When chlorine-doped γ-InSe, R3m, with Cl substituting for 3.12% of the Se atoms (5.3×10²⁰ /cm³) (bulk layered crystal, periodic array of neutral dopants, site beside 3 In (in its layer's upper half, along z), at the undoped r2SCAN+rVV10 lattice, site symmetry 3m) is calculated with r2SCAN+rVV10 (remark: not checked against measurements), the ⟨d$_{NN}$⟩ around Cl is 2.716 Å, the Cl off-center displacement is 0.23 Å and the mean undoped-host bond length at the substitution site is 2.645 Å.